Computed values

## reaction NH3* → NH2* + H* on Ru(0001) precovered with 1.3 chd per nm², 1.59 nm² cell, chd: 1,3-cyclohexadiene
harmonic transition-state theory on r2SCAN+rVV10//rev-vdW-DF2 results
remark: the same calculation in rev-vdW-DF2 missed its lab check on clean surfaces' barriers; the search may have missed a lower arrangement of the layer; any barrier to entering the layer is left out
log10 of the reaction probability per collision from the gas (300 °C, if the layer doesn't block it): -2.6

## loss of one O atom from adsorbed MoO2Cl2 to the Mo(110) surface, leaving MoOCl2* and O*, at a hydrogen precoverage of 5.3 atoms per nm², surface cell area 1.12 nm²
harmonic transition-state theory on RPBE//rev-vdW-DF2 results
remark: may be too fast, as any rise to the separated fragments isn't counted
log10 of the reaction probability per collision from the gas (300 °C, if the layer doesn't block it): 0.0

## the reaction N2H4* → 2 NH2* on Rh(111) precovered with 3.0 CH2CHCH2 per nm², 1.01 nm² cell
harmonic transition-state theory on optB88-vdW//rev-vdW-DF2 results
remark: the same calculation in rev-vdW-DF2 missed its lab check on clean surfaces' barriers; any barrier to entering the layer is left out
log10 of the reaction probability per collision from the gas (300 °C, if the layer doesn't block it): 0.0